We ran HISS on magnesium substituting for cadmium (site 3 of 4) in Cd₄Hg₃Te₇ in R3m (sublattice concentration 1/12) and found that its calculated largest spacing between adjacent energy levels near the Fermi level is 0.936 eV and its calculated gap between the highest occupied and lowest unoccupied levels is 0.936 eV.

When a neutral missing bromine atom (site 1 of 3) in Rb₃Mn₂Br₇ in I4/mmm (24-atom cell, chemical potentials of the pure elements) is calculated with PBEsol (remark: not the ground state), the defect formation energy is 2.69 eV.